DFT results

HfMoN2 (P-6m2)
functional: SCAN
mean atomic volume: 10.6 Å3/atom

monoclinic tungsten(VI) oxide (P2<sub>1</sub>/c)
functional: LDA
calculated energy band gap: 1.18 eV
lab value: band gap 2.75 eV (crystalline)

orthorhombic Sn<sub>2</sub>GeSiO<sub>8</sub> (Pmmm)
functional: GGA-PBE
average electron effective mass: 0.23 m0

orthorhombic Ta<sub>3</sub>Mn<sub>3</sub>Sb<sub>2</sub> (Pmm2), -2.4% biaxial strain parallel to (010)
functional: GGA-PBE
calculated energy band gap: 0.00 eV